Ga₂FeMg₆ (space group P6̄2m, hexagonal)
functional: DFT-r2SCAN
nearest neighbours (Mg–Fe): 2.75 Å
nearest neighbours (Mg–Ga): 2.87 Å

C₁₀H₂₀O₆ (space group P2₁, monoclinic)
functional: r2SCAN+rVV10
mean electron effective mass: 1.60 electron masses

Cs3La2TbSe6 (space group C2/m)
functional: r2SCAN+rVV10
electron density of states mass: 1.3 m_e
effective density of conduction states at 300 K: 3.6e+19 per cm³
distance to the next conduction band: 0.31 eV
hole mass: 1.0 m_e
hole density of states mass: 2.0 m_e
effective density of valence states at 300 K: 6.9e+19 per cm³

U₂NaCs₃Te₆ (space group C2/m, monoclinic)
functional: r2SCAN+rVV10
mean Bader charge (Cs): 0.76 e
mean Bader charge (Na): 0.86 e
mean Bader charge (U): 1.79 e
mean Bader charge (Te): -1.12 e

AgPdZr₄ (space group P4/mmm, tetragonal)
functional: DFT-r2SCAN
interband ε2 (3 eV): 13
interband ε2 (5 eV): 8.6

MoK₂CsS₄ (space group Fmm2, orthorhombic)
functional: r2SCAN+rVV10 shifted to the HSE06 gap
refractive index at long wavelengths: 2.43
electronic permittivity: 5.92
refractive index at 589 nm: 2.32
birefringence at long wavelengths: 0.391
birefringence at 589 nm: 0.738
onset of direct absorption at 1 per μm: 1.14 eV

CsCN₇ (space group P2₁2₁2₁, orthorhombic)
functional: DFT-r2SCAN
elastic constant (C11): 17.6 GPa
elastic constant (C12): 9.8 GPa
elastic constant (C13): 8.1 GPa
elastic constant (C22): 34.9 GPa
elastic constant (C23): 6.7 GPa
elastic constant (C33): 12.7 GPa

Ba₂PdP₂O₈ (space group C2/m, monoclinic)
functional: r2SCAN + SOC
r2SCAN gap with the coupling: 1.91 eV